Calculated properties

HSE06//r2SCAN+rVV10 predicts that HCl-modified AlN(0001) (6.0 HCl adsorbed per nm², top Al initially 75% OH-capped and 25% H2O-capped) (1.00 nm² surface cell) (remark: a rebuilt layer, which a real surface needn't reach; the polar slab has an unscreened field; the starting surface has a lower form) has a highest occupied level of the slab's upper half (relative to vacuum) of -7.78 eV.

r2SCAN+rVV10 predicts that initially bare hexagonal La2O3(0001), after adsorbing 3.3 HBr per nm² (1.20 nm² cell) (remark: a rebuilt layer, which a real surface needn't reach) has a highest occupied level of the slab's upper half (relative to vacuum) of -6.39 eV and a lowest unoccupied level of the slab's upper half (relative to vacuum) of -2.35 eV.

HSE06//r2SCAN+rVV10 predicts that initially clean α-Al2O3(1-102) after 1:2 replacement of oxygen by chlorine (1.6 O nm⁻² replaced) (1.22 nm² surface cell) (remark: a rebuilt layer, which a real surface needn't reach) has a highest occupied level of the slab's upper half (relative to vacuum) of -8.35 eV and a lowest unoccupied level of the slab's upper half (relative to vacuum) of -2.20 eV.

r2SCAN+rVV10 predicts that Ge(100)-(2×1):H,OH (one OH and one H per dimer, every OH on the same side of the row) after substituting Cl for 0.8 OH per nm² (1.28 nm² surface cell) (remark: this method missed its lab check on level shifts) has a highest occupied level of the slab's upper half (relative to vacuum) of -5.35 eV and a lowest unoccupied level of the slab's upper half (relative to vacuum) of -3.98 eV.

r2SCAN+rVV10 gives Cl-covered Si(111) at 7.8 Cl atoms/nm², starting from the clean (2×2) reconstruction with adatoms and rest atoms (1.53 nm² surface cell) (remark: a rebuilt layer, which a real surface needn't reach; this method missed its lab check on level shifts) a highest occupied level of the slab's upper half (relative to vacuum) of -5.94 eV and a lowest unoccupied level of the slab's upper half (relative to vacuum) of -4.72 eV.